crystal  space group  method  result
Lu2AsI2  R-3m, rhombohedral  optB86b-vdW  mass density 7.63 g/cc; signed distance to the hull of all other phases (positive above) -77 meV atom⁻¹; density of states at the Fermi level 0.27 per eV per atom
Y2LiCsO4  R3m, rhombohedral  r2SCAN meta-GGA  mass density 5.00 g/cc; signed distance to the hull of all other phases (positive above) 52 meV atom⁻¹; cohesive energy 5.71 eV/atom
rorisite (calcium fluorochloride)  P4/nmm, tetragonal  r2SCAN+rVV10  mass density 3.11 g/cc; signed distance to the hull of all other phases (positive above) -44 meV atom⁻¹; cohesive energy 5.07 eV/atom
CuYTe2  Pnma, orthorhombic  r2SCAN meta-GGA  mass density 5.95 g/cc; cohesive energy 4.19 eV/atom
Pb3Sr2CsF11  Cm, monoclinic  r2SCAN meta-GGA  mass density 5.88 g/cc; signed distance to the hull of all other phases (positive above) 40 meV atom⁻¹; cohesive energy 4.47 eV/atom
Cs2B9C2N7  Amm2, orthorhombic  r2SCAN meta-GGA  mass density 2.62 g/cc; signed distance to the hull of all other phases (positive above) -11 meV atom⁻¹; cohesive energy 6.36 eV/atom
PtLaP  P63/mmc, hexagonal  r2SCAN meta-GGA  mass density 9.52 g/cc; signed distance to the hull of all other phases (positive above) -88 meV atom⁻¹; cohesive energy 5.88 eV/atom; density of states at the Fermi level 0.29 per eV per atom
PdBa2KH5  I4/mcm, tetragonal  r2SCAN meta-GGA  mass density 4.20 g/cc; signed distance to the hull of all other phases (positive above) 50 meV atom⁻¹; cohesive energy 2.80 eV/atom
VNaTeO5  P21/c, monoclinic  r2SCAN meta-GGA  mass density 3.72 g/cc; signed distance to the hull of all other phases (positive above) -7 meV atom⁻¹; cohesive energy 4.74 eV/atom
Chevrel phase Mo6EuS8  -  r2SCAN meta-GGA  mass density 5.78 g/cc; signed distance to the hull of all other phases (positive above) -45 meV atom⁻¹; cohesive energy 5.03 eV/atom; density of states at the Fermi level 0.73 per eV per atom
CaGe2P2  R-3m, rhombohedral  r2SCAN+rVV10  mass density 4.02 g/cc; signed distance to the hull of all other phases (positive above) 87 meV atom⁻¹; cohesive energy 3.99 eV/atom; density of states at the Fermi level 0.07 per eV per atom
Rb3SbTe4  P1  r2SCAN+rVV10  mass density 4.32 g/cc; cohesive energy 2.69 eV/atom